First-principles data

r²SCAN gives the C_N defect (site 2 of 3) in As2In6N3P in #8 (1 in 9) a unit-cell edge length a of 14.50 Å, a cell length b of 3.799 Å, a c of 9.461 Å, a mean distance between the dopant and its 4 nearest neighbours of 2.244 Å and a ΔV/V (per-atom volumes) of 0.015 %.